CaSiN2 (Cmce) by r2SCAN0 -> computed minimum vertical band gap 4.402 eV [expt.: CaSiN2 (orthorhombic, Pbca): optical gap 4.16 eV (approximate value, diffuse reflection spectrum)]